Crystal & Symmetry & System & Method & Result \\
\hline
Bi$_2$SbGaS$_6$ & R3m & - & rVV10 & reciprocal of the direction-averaged inverse hole effective mass 0.791 m_e \\
Ir$_7$CoRu$_4$ & C2 & uniaxial ε_[010] = -3.6%, ε$_⊥$ = 0 & r²SCAN & average nearest-neighbor distance 2.569 angstrom; d$_{min}$(Ru–first shell) 2.559 angstrom; longest Ru–X distance (X = first-shell neighbor) 2.696 angstrom \\